First-principles data

Sn-site Zn in free-standing 1T-SnSe2 single layer / rev-vdW-DF2 (remark: a lower bound, as the guest's own compounds aren't counted; not checked against measurements) / neutral defect formation energy under Sn-rich conditions, with μ_Zn referenced to hcp Zn: 0.86 eV / neutral defect formation energy under Se-rich conditions, with μ_Zn referenced to hcp Zn: 0.05 eV